NH2 on Rh(111) in the presence of preadsorbed Cp (1.9 × 10¹⁴ cm⁻²), 1.57 nm² cell; rev-vdW-DF2; q_ads (Bader) -0.27 e; work function change upon adsorption, ΔΦ -0.19 eV; ω_max of the adsorbate (harmonic) 3414 cm-1
cubic diamond (C), substitutional Ti (Ti_C); r²SCAN with HSE06 band edges (remark: less sure for a partly filled d or f shell; the host's gap may be too narrow; this method missed its lab check); charge-state transition level (+/0) referenced to the VBM 0.30 eV; charge-state transition level (+/0) under the CBM 5.00 eV; charge-state transition level (0/-) referenced to the VBM 4.24 eV; charge-state transition level (0/-) under the CBM 1.05 eV